Calculated properties

HSE06 predicts that intermetallic SrHgSn in P6₃mc has a heat of formation of -0.61 eV per atom. PBEsol predicts that Sn₅GeSiC in Pm has a heat of formation of 0.39 eV per atom. PBEsol gives calcium indium oxide (CaIn₂O₄) in P2₁/m a heat of formation of -1.97 eV per atom. rev-vdW-DF2 predicts that lanthanum yttrium rhodium carbide (LaY₂Rh₃C₆) in C2 (remark: doubtful: it includes the strain energy of another functional's geometry) has a heat of formation of -0.36 eV per atom.